Calculated properties

r²SCAN run on tantalum dioxide (I4_1/a, No. 88) finished: hole polaron effective mass = 10 mₑ
r2SCAN+rVV10 shifted to the HSE06 gap run on GeTeBr (C2/m, No. 12) finished: absorption coefficient at 589 nm from direct transitions = 23 per μm
HSE06 + SOC run on Ba5SrTe6 (C2/m) finished: equilibrium electron-hole pair density of the undoped crystal at 900 K = 2.7e+14 per cm³
r²SCAN run on SrNi2Ir (R3m, No. 160) finished: Curie temp. = 88 K
r2SCAN with HSE06 band edges run on KLi4NbO5 (P-1, No. 2), oxygen vacancy defect, 2i site at (0.42, 0.71, 0.87) finished: (1−/0) thermodynamic transition level below the conduction band edge = 0.64 eV
GW (G0W0@HSE06) run on Cu2ZnSnSe3S (Cm, No. 8) finished: computed direct band gap = 1.00 eV [expt.: Cu2ZnSn(S0.25Se0.75)4 (alloy, kesterite, I-4): optical gap = 1.1 eV (film, solar cell absorber, S/(S+Se) ratio by EDS, external quantum efficiency)]
r²SCAN run on Mg3CoPd12 (P4/mmm) finished: average net Bader charge per Mg atom = 1.62 e, average net Bader charge per Co atom = 0.62 e, average net Bader charge per Pd atom = -0.46 e
r²SCAN run on Sr4Ca3Zn2 (C2/m, No. 12) finished: principal EFG component V_zz at the Zn site = -1.80 ×10²¹ V/m², η_Q(Zn) = 0.92, Zn quadrupolar coupling magnitude = 5.30 MHz, position of the highest-frequency peak in the zinc NQR spectrum = 1.42 MHz
r²SCAN run on CoPt5 (Cmmm, No. 65) finished: abs. cross section per particle volume (small sphere in water, 400–700 nm) = 11 μm²/μm³, abs. cross section per particle volume (small sphere in water, 700–1350 nm) = 2.5 μm²/μm³
r²SCAN run on Fe6RhIr (P4/mmm, No. 123) finished: principal EFG component V_zz at the Ir site = -0.55 ×10²¹ V/m², η_Q(Ir) = 0.00, Ir quadrupolar coupling magnitude = 10.9 MHz, position of the highest-frequency peak in the iridium NQR spectrum = 5.45 MHz
r2SCAN+rVV10 run on Rb6OBr3 (R-3c, No. 167) finished: formation energy per atom = -1.53 eV/atom
r²SCAN run on La6PdAu (I4/mmm), 197Au Mössbauer spectrum finished: electric quadrupole splitting at the gold nucleus = -0.49 mm/s, principal EFG component V_zz at the Au site = -4.66 ×10²¹ V/m², η_Q(Au) = 0.00
r²SCAN run on BaAu2F8 (I422, No. 97) finished: Au quadrupolar coupling magnitude = 276 MHz, position of the highest-frequency peak in the gold NQR spectrum = 138 MHz
r2SCAN+rVV10 run on Ba4PtAu (C2/c), 197Au Mössbauer spectrum finished: electric quadrupole splitting at the gold nucleus = 0.35 mm/s, principal EFG component V_zz at the Au site = 3.23 ×10²¹ V/m², η_Q(Au) = 0.44
r2SCAN + SOC run on AlSiSe (R-3m, No. 166), p-type conduction finished: maximum power factor divided by relaxation time at 600 K with a Seebeck coefficient magnitude of at least 100 μV/K = 23 ×10¹⁰ W/(m K² s)
r2SCAN0 run on titanium oxybromide (Pmmn, No. 59) finished: formation energy per atom = -2.64 eV/atom
r2SCAN + SOC run on BaSrGe (Pnma, No. 62) (remark: The undoped crystal's own electrons and holes change the coefficient by 10 μV/K or more up to 10¹⁸ per cm³ at 300 K, up to 10¹⁹ at 600 K and up to 10²⁰ at 900 K, and the second set's often at heavier doping and lower temperature too. Those values, of which some even have their sign reversed, hang on the gap, and on giving electrons and holes the same relaxation time. r2SCAN usually makes a gap too narrow. HSE06 gives these bands a gap of 0.36 eV) finished: intrinsic Seebeck coefficient along the a axis at 900 K = -49 μV K⁻¹, b-axis Seebeck coefficient α_b (undoped, T = 600 K) = -6 μV K⁻¹
r2SCAN+rVV10 run on P-6m2 MoP(10-11) on R-3m B(10-11) (remark: this method failed a lab check: work of separation) finished: interface separation energy = 3.28 J m⁻²
HSE run on non-crystalline Hf12.5Al25O62.5, silver in an interstitial position (remark: this method failed its lab check; a learned potential made the glass) finished: standard deviation of the thermodynamic transition level ε(+3/+2) with respect to the VBM, over sites = 0.28 eV, standard deviation of the thermodynamic transition level ε(+3/+1) with respect to the VBM, over sites = 0.21 eV
r2SCAN+rVV10 with HSE06 band edges run on NiS(11-20) contact to GdVO4(110) (remark: this method failed a lab check: a barrier's change between two metals on one substrate; 4f levels left out) finished: Φ_Bn = 0.90 eV, Φ_Bp = 3.56 eV
r2SCAN+rVV10 run on Ba2AuGaN (P21/m), 197Au Mössbauer spectrum finished: electric quadrupole splitting at the gold nucleus = 3.95 mm/s, principal EFG component V_zz at the Au site = 37.1 ×10²¹ V/m², η_Q(Au) = 0.16
r2SCAN+U run on SrMo3O6(PO4)2 (P2_1/m, No. 11), for T = 300 K finished: lattice contribution to the thermal conductivity along b within one grain of size 100 nm = 2.3 W/(m K), lattice contribution to the thermal conductivity along c within one grain of size 100 nm = 1.8 W/(m K)
r2SCAN + SOC run on MnNi4Ir (Cmmm) finished: orbital moment per Mn atom (M ∥ c) = 0.045 Bohr magnetons, orbital moment per Ir atom (M ∥ c) = -0.012 Bohr magnetons
HSE run on 3R-tungsten diselenide (R3m, No. 160), tungsten vacancy defect (remark: further charges may be stable) finished: (0/1+) thermodynamic transition level above the valence band edge = 0.06 eV, (0/1+) thermodynamic transition level below the conduction band edge = 1.49 eV, (1−/0) thermodynamic transition level above the valence band edge = 0.49 eV, (1−/0) thermodynamic transition level below the conduction band edge = 1.05 eV, (2−/1−) thermodynamic transition level above the valence band edge = 0.96 eV, (2−/1−) thermodynamic transition level below the conduction band edge = 0.58 eV
r²SCAN run on Hf2IrIn (P4/mmm), 193Ir Mössbauer spectrum finished: electric quadrupole splitting at the iridium nucleus = -3.44 mm/s, principal EFG component V_zz at the Ir site = -22.3 ×10²¹ V/m², η_Q(Ir) = 0.00
r2SCAN with HSE06 band edges run on Ba2TiSi2O8 (P4bm), Al on Ti's site, in the growth that favours it most finished: defect formation enthalpy with the Fermi energy at midgap = 1.27 eV
r2SCAN + SOC run on SnSb2Te4 (R-3m, No. 166), p-type conduction (remark: The undoped crystal's own electrons and holes change the coefficient by 10 μV/K or more up to 10¹⁸ per cm³ at 300 K, up to 10¹⁹ at 600 K and up to 10²⁰ at 900 K, and the second set's often at heavier doping and lower temperature too. Those values hang on the gap, and on giving electrons and holes the same relaxation time. r2SCAN usually makes a gap too narrow. HSE06 gives these bands a gap of 0.12 eV) finished: thermoelectric power at 300 K and a carrier density of 1e+18 cm⁻³ = 193 μV K⁻¹, thermoelectric power at 300 K and a carrier density of 1e+19 cm⁻³ = 227 μV K⁻¹, thermoelectric power at 300 K and a carrier density of 1e+20 cm⁻³ = 128 μV K⁻¹, thermoelectric power at 300 K and a carrier density of 1e+21 cm⁻³ = 34 μV K⁻¹
r²SCAN run on Tl2AgCuCl5 (Cmc21) finished: T_N = 15 K, maximum magnon velocity = 6.7 km/s
r2SCAN+rVV10 shifted to the HSE06 gap run on SrSnO2 (Pmmn, No. 59) finished: 589 nm refractive index = 2.09, absorption coefficient at 589 nm from direct transitions = 31 per μm
r2SCAN with HSE06 band edges run on Pr2MoB2O9 (P-1), Nb on Mo's site, in the growth that favours it most finished: defect formation enthalpy with the Fermi energy at midgap = 1.14 eV
r²SCAN run on PuZr2F11 (Ibam) finished: magnetic moment = 0.36 μB per atom
r²SCAN run on rutile titanium dioxide, oxygen divacancy (v_{O}–v_{O}) (remark: sensitive to the host's soft mode; v_O–v_O(+4) may not be converged) finished: lowest total energy found for defects 4.92 Å apart minus that of the nearest pair in the +4 charge state = 0.15 eV